DFT results

* Ni<sub>2</sub>Ta<sub>3</sub>Si (space group Fd-3m, cubic), at 10 GPa: DFT (PBE) (remark: doubtful: the average over energy may be far from the value at the Fermi level itself, and can even change the other way) mean density of states in a window of roughly ±0.4 eV centred on E<sub>F</sub> 0.825 states/eV per atom
* V<sub>2</sub>Ti<sub>3</sub>Si<sub>3</sub> (space group P6<sub>3</sub>/mcm, hexagonal), +3% biaxial strain in the (10-10) plane: r2SCAN meta-GGA volume per atom 14.9 Å³ per atom
* GaScN<sub>2</sub> (space group P3m1, trigonal), on the lattice of ScAlN2: GW (G0W0 from PBE) theoretical energy gap 3.04 eV
* CuAu-ordered Ga<sub>2</sub>SbAs, +1.6% biaxial strain in the (110) plane, other dimensions held: MACE-MPA-0 (machine-learned potential) (remark: without LO-TO splitting) highest-frequency Γ mode without LO–TO splitting 217 cm^-1
* SnBaCs<sub>2</sub>Br<sub>2</sub>Cl<sub>4</sub> (space group I4/mmm, tetragonal): rev-vdW-DF2 lowest zone-center optical phonon frequency (negative if imaginary) -58.08 cm^-1
* antiperovskite Sr3SnO (space group Pm-3m), -3% uniaxial strain along [110]: DFT (PBE) volume per atom 27.3 Å³ per atom
* Ga<sub>3</sub>PSb<sub>2</sub> (space group Imm2, orthorhombic): PBE+D3 volume per atom 26.2 Å³ per atom
* MnP-type iron(III) phosphide, +3.38% shear strain between [010] and [001]: DFT (PBE) (remark: doubtful) mean density of states in a window of roughly ±0.2 eV centred on E<sub>F</sub> 0.236 states/eV per atom